First-principles data

At the r2SCAN level, ZnGaZr6 (P-6m2, hexagonal) shows a ΔHf of -0.22 eV/atom.
At the PET-MAD-S 1.6 (machine-learned potential) level, Bi3GaHf2 (P-4m2, tetragonal) ((001) in-plane biaxial strain of -3%) shows a volume per atom of 23.2 A^3/atom.
At the PBEsol level, MgCaSrS3 (C2/c, monoclinic) shows a calculated VBM–CBM gap of 2.44 eV.
At the HSE06 level, chalcopyrite InCuSe2 (-0.8% uniaxial strain parallel to [110]) shows a calculated VBM–CBM gap of 0.75 eV. In the lab, unstrained InCuSe2 (chalcopyrite, I-42d) shows a band gap of 1.02 eV.
According to r2SCAN, AlGa2In2N5 (Imm2, orthorhombic) has an average electron effective mass of 0.14 mₑ.
At the PBEsol level, Au3GaAlSb5 (R3m) shows a ΔHf of 0.08 eV/atom.
According to HISS, Ni2RuV (P4/mmm, tetragonal) has a N(E) within ~0.2 eV of EF of 0.613 states/eV per atom, a mean carrier speed at the Fermi energy of 3.688 10⁵ m/s, a Hill-averaged shear modulus GH of 123.6 GPa, an E_VRH of 322.9 GPa, an elastic modulus C11 of 386.6 GPa and an elastic modulus C12 of 266.7 GPa.
At the LDA level, PtNi5 (P-6m2) (+0.75% biaxial strain in the (0001) plane) shows a N(E) within ~0.2 eV of EF of 1.978 states/eV per atom, a spin polarization near the Fermi level of -79.74 %, a largest local spin magnetic moment μ_spin of 0.654 μB, an E_strain of 1.440 meV per atom and an average in-plane stress (σxx + σyy)/2 (tensile > 0) of 2.984 GPa.